3R-NbSe2 in #160, uniaxial [11-20] strain of -1.5%, laterally clamped; r2SCAN+D3(BJ); mean NN distance: 2.588 Å; shortest center-to-vertex distance in the Se coordination polyhedron: 2.586 Å; largest Se–ligand distance in the first coordination shell: 2.599 Å
CdAgNaGeO4 in #82, fixed NaAgCdPbO4 cell; DFT-r2SCAN; mean NN distance: 2.021 Å; ⟨dNN⟩ (Ge site, 4-fold coordination): 1.796 Å
SrAsH in #11, ε_biax = +1.6% in the (010) plane, all other strains zero; DFT-HSE06; mean NN distance: 1.951 Å; shortest center-to-vertex distance in the Sr coordination polyhedron: 2.763 Å; largest Sr–ligand distance in the first coordination shell: 2.783 Å
Mn2OSe in #122, fixed Cd2OSe cell; DFT-r2SCAN; mean NN distance: 2.309 Å; ⟨dNN⟩ (Mn site, 2-fold coordination): 2.180 Å
NbSrNO2 in #108, uniaxial [110] strain of +1%, laterally clamped; DFT-HSE06; mean NN distance: 2.040 Å; shortest center-to-vertex distance in the Nb coordination polyhedron: 1.803 Å; largest Nb–ligand distance in the first coordination shell: 2.035 Å
copper silicide (Cu3Si) in #221, fixed Cu3Ge cell; DFT-r2SCAN; mean NN distance: 2.597 Å; ⟨dNN⟩ (Si site, 12-fold coordination): 2.597 Å
Lu2PdAg in P4/mmm, +1.5% uniaxial strain along [110], other dimensions held; DFT-r2SCAN; mean NN distance: 2.991 Å; shortest center-to-vertex distance in the Pd coordination polyhedron: 2.969 Å; largest Pd–ligand distance in the first coordination shell: 3.000 Å
scandium boride (Sc2B) in #164, fixed Sc2C cell; r2SCAN+D3(BJ); mean NN distance: 2.352 Å; ⟨dNN⟩ (B site, 6-fold coordination): 2.352 Å
calcium zirconium tin oxide (CaZrSn2O7) in #5, fixed CaZrTi2O7 cell; DFT-r2SCAN; mean NN distance: 1.963 Å; ⟨dNN⟩ (Sn site, 4-fold coordination): 1.937 Å
Ba3Si5 in P-62m, on the lattice of Sr3Si5; DFT-r2SCAN; mean NN distance: 2.691 Å; ⟨dNN⟩ (Ba site, 10-fold coordination): 3.340 Å
intermetallic AgAl7 in #12, fixed CuAl7 cell; DFT-r2SCAN; mean NN distance: 2.770 Å; ⟨dNN⟩ (Ag site, 12-fold coordination): 2.790 Å
intermetallic HfNi4 in #87, fixed TaNi4 cell; DFT-r2SCAN; mean NN distance: 2.431 Å; ⟨dNN⟩ (Hf site, 12-fold coordination): 2.581 Å
intermetallic MoRh2Zn in #139, fixed TaRh2Zn cell; DFT-r2SCAN; mean NN distance: 2.681 Å; ⟨dNN⟩ (Mo site, 12-fold coordination): 2.752 Å
Al2ZnSnN4 in Pm, on the lattice of Sc2ZnSnN4; DFT-PBEsol; mean NN distance: 1.992 Å; ⟨dNN⟩ (Al site, 4-fold coordination): 2.036 Å
CdLuAsS in R3m, on the lattice of CdInAsS; DFT-HSE06; mean NN distance: 2.551 Å; ⟨dNN⟩ (Lu site, 4-fold coordination): 2.622 Å
intermetallic ZrScRh10 in #12, uniaxial [100] strain of -2.25%, laterally clamped; DFT-r2SCAN; mean NN distance: 2.668 Å; shortest center-to-vertex distance in the Zr coordination polyhedron: 2.697 Å; largest Zr–ligand distance in the first coordination shell: 2.800 Å